Calculated properties

* VHf2TaC4 in R-3m: optB88-vdW DOS within ~0.4 eV of EF 0.339 states/eV per atom
* Sr2AgGa(110) surface in P4/mmm, 8.1 Å film: DFT (PBEsol) (remark: doubtful) DOS within ~0.2 eV of EF 0.844 states/eV per atom
* Ti in P6/mmm, Si substituting for Ti (11-fold site), 1 in 36: vdW-DF3-opt2 DOS within ~0.4 eV of EF 1.213 states/eV per atom
* Pd3Au7 in C2/m, Pt substituting for Au (site 3 of 4), 14.3% Pt: DFT (PBEsol) DOS within ~0.4 eV of EF 0.629 states/eV per atom
* NbSe2 (niobium(IV) selenide) in P63/mmc, substitutional germanium impurity at the selenium site (Ge_{Se}) (site 2 of 2), 1 in 32: DFT (LDA) DOS within ~0.4 eV of EF 0.627 states/eV per atom
* ZrTiN(010) surface in C2/m, 7.9 Å film: DFT (PBEsol) DOS within ~0.2 eV of EF 0.859 states/eV per atom
* ScZrP2 in R-3m, substitutional hafnium impurity at the zirconium site (Hf_{Zr}), 1 in 7: DFT (r2SCAN) DOS within ~0.4 eV of EF 0.349 states/eV per atom
* Sc3As2S in P-3m1: DFT (PBEsol) lowest optical phonon frequency at Γ (imaginary shown as negative) 123.7 cm-1
* Hf2Zn in I4/mmm, substitutional titanium impurity at the hafnium site (Ti_{Hf}), 1 in 18: DFT (r2SCAN) substitution energy E_sub 0.16 eV
* ZrMoO4(100) surface in Cmmm, 10.0 Å film: DFT (PBEsol) DOS within ~0.2 eV of EF 0.431 states/eV per atom, spin polarization near the Fermi level 85.36 %, max. atomic spin moment ms 1.294 μ_B
* ScNi6P4 in P-6m2, neutral C interstitial, 33-atom cell, from the pure elements: DFT (r2SCAN) defect formation energy 2.38 eV
* pyrite-type palladium diselenide, substitutional arsenic impurity at the palladium site (As_{Pd}), 1 in 8: MACE-MPA-0 (machine-learned potential) substitution energy E_sub 1.30 eV